PBEsol ΔSCF on r²SCAN+rVV10 geometries gives a Ru atom (bonded to 4 O) of intact adsorbed RuO4 on TiN(111), with a full layer of NH in the places of the next N (coverage 1.08 per nm²) (remark: not checked against measurements; an idealized termination; a bond of the surface opens; less sure for a transition metal in a compound) a shift in Ru 3d5/2 core ionisation energy (binding energy plus adsorbate-free surface work function) relative to ruthenium attached to 4 O in RuO4 gas of -9.79 eV.
HSE06 ΔSCF on r²SCAN+rVV10 geometries gives a C atom (in C4H10N; bonded to 2 H, N and C; one of 2 alike) of reacted SiH2(NEt2)2 (split into C4H12NSi (on Si) and C4H10N (on Si)) on Si(100)-p(2×2) (clean, buckled dimers) (surface coverage 0.42 nm⁻²) (remark: its lab check passed, but had no case like this; other products may be lower) a C 1s BE (vs. E_vac of the adsorbate-free surface, one-point calibration to experiment) of 290.46 eV.
r²SCAN ΔSCF on r²SCAN+rVV10 geometries gives a C atom (bonded to 3 H and C) of intact adsorbed EtCOOH on Co(0001) (clean surface) (surface coverage 1.19 nm⁻²) (remark: its lab check passed, but had no case like this; the hole is probably overscreened in this small cell) a C 1s core-level binding energy relative to EF (calibrated against one experimental peak) of 285.39 eV.
LAK on r²SCAN geometries predicts that a Ga atom (neighbours O at 1.89, 1.92, 2.09 and 2.09 Å; nearest metal Ga at 3.05 Å; 1.76 Å from the defect) with the most spin in its sphere at an O vacancy with one H 2.5 Å away (charge 0; as H on metal; the missing O was bonded to 3 Ga; the metals nearest to the vacant site are Ga at 1.8 Å, Ga at 1.8 Å, Ga at 2.5 Å, Ga at 3.1 Å and Ga at 3.4 Å) in Ga2O3 in the amorphous phase (remark: a learned potential made the glass; this form is never the stable one in HSE06) has a s contribution to the local spin moment in the PAW sphere of 0.137 electrons, a p-orbital spin population in the atom's PAW sphere of 0.092 electrons and a d-orbital spin population in the atom's PAW sphere of 0.003 electrons.
HSE06 ΔSCF on r²SCAN+rVV10 geometries predicts that a surface N atom (bonded to 2 H and 2 Si; donating 2 H bonds to O; 1.3 Å below the adsorbate-free surface's top heavy atom) beside intact adsorbed ZrCl4 on β-Si3N4 (0001) facet functionalized with OH at 6.0/nm² and NH at 6.0/nm² (surface coverage 0.67 nm⁻²) (remark: its lab check passed, but had no case like this; the surface is metastable, as it has a lower form; a bond of the surface opens) has a N 1s BE (vs. E_vac of the adsorbate-free surface, one-point calibration to experiment) of 405.94 eV and a N 1s CLS relative to the substrate component of 3.04 eV.
RPBE//r²SCAN+rVV10 gives the ligand transfer F* + Zn(C2H5)2 → C2H5* + ZnF(C2H5), which hands C2H5 to a top Al atom (originally bonded to 2 O and 2 F) on amorphous Al2O3 with 7.2 F per nm² (1.11 nm² cell) (remark: not checked against measurements; one patch of a glass that a learned potential made; the surface is metastable, as it has a lower form) a pre-reaction adsorption energy, negative for a bound state of 0.39 eV, an energy of the separated products relative to the separated reactants of 0.70 eV, a final-state energy before desorption, relative to the separated reactants of 0.42 eV and an E_des of the gaseous product of 0.28 eV.
HSE gives C on Si's site with added H near the interface of nitrided SiO2 on the polar faces of 4H-SiC (d = 0.7 Å into 4H-SiC, interface 1, 4H-SiC (0001) (Si face)/nitrided SiO2) (remark: one site in one model) a net spin magnetic moment in charge state -1 of 0.00 μB.
RPBE//rev-vdW-DF2 predicts that a layer of adsorbed acetylacetonate ligands on the Al/Ru-terminated RuAl(110) surface (1.77 nm² cell, acac: acetylacetonate) (remark: not checked against measurements) has an average formation energy ΔE_form per adsorbed species at 0.6 adsorbates/nm², with gaseous CH4, H2O and H2 as references of 5.92 eV, an average formation energy ΔE_form per adsorbed species at 1.1 adsorbates/nm², with gaseous CH4, H2O and H2 as references of 5.91 eV, an average formation energy ΔE_form per adsorbed species at 1.7 adsorbates/nm², with gaseous CH4, H2O and H2 as references of 6.10 eV, an average formation energy ΔE_form per adsorbed species at 2.3 adsorbates/nm², with gaseous CH4, H2O and H2 as references of 6.23 eV, an average formation energy ΔE_form per adsorbed species at 2.8 adsorbates/nm², with gaseous CH4, H2O and H2 as references of 6.47 eV and an average formation energy ΔE_form per adsorbed species at 3.4 adsorbates/nm², with gaseous CH4, H2O and H2 as references of 6.80 eV.